Simulation summary

Within DD-PBE0 on r²SCAN+rVV10 geometries, TiO₂ in the rutile structure with Al on 2 of the Ti sites and 1 O site left vacant in 16 formula units (lowest arrangement found, (101) film strained 50% of the way to the lattice of IrO2, space group Cm) (remark: not checked against measurements; the rutile cell can't hold a distortion that may lower it; functionals give different space groups; for one orientation of the dopants) is found to have a calculated band gap of 3.32 eV.
tetragonal P42/nmc HfO₂ with Cd substituting 6.25% of the cation sites and charge-compensating vacancies on 3.12% of the O sites (zero external stress, random alloy modelled by one Hf₃₀Cd₂O₆₂ SQS) was studied in r2SCAN meta-GGA (remark: not checked against measurements; the tetragonal cell is distorted, and is tetragonal only on average), where its calculated band gap (counting any defect levels) equals 4.09 eV.
Within HSE06 on r²SCAN+rVV10 geometries, bilayer ZrSe₂ (antiparallel, AbC AcB stacking) (8 GPa out-of-plane compression, bottom-to-top site notation, anions capitalized) (remark: not checked against measurements) is found to have a calculated band gap of 1.18 eV.
Within HSE06 on r²SCAN+rVV10 geometries, ZrO₂ in the tetragonal P42/nmc phase with 6.25% lanthanum and 6.25% niobium substitution on the cation sublattice (Zr₂₈La₂Nb₂O₆₄ SQS supercell, one configuration, matched to the polar phase's (001) plane at -2% biaxial strain, own lowest-energy orientation) (remark: not checked against measurements) is found to have a calculated band gap (counting any defect levels) of 4.80 eV.